Computed values

monoclinic SnBe2Ag2S5 (Pc) / PET-MAD, harmonic, on a structure that the potential relaxed and DFT didn't / wavenumber of the lowest-lying q = 0 optical phonon computed with an ML potential (negative for an unstable mode) 27 cm^-1 / highest zone-centre mode wavenumber from an ML force field neglecting LO/TO splitting 589 cm^-1 / lowest cell-doubling zone-boundary phonon frequency (MLIP, imaginary modes shown as negative) 16 cm^-1 / largest imaginary phonon frequency from a machine-learning potential (given as negative, 0 if none) 0 cm^-1 / highest phonon frequency from a machine-learned interatomic potential 602 cm^-1 / mean phonon frequency ⟨ω⟩ (MLIP) 248 cm^-1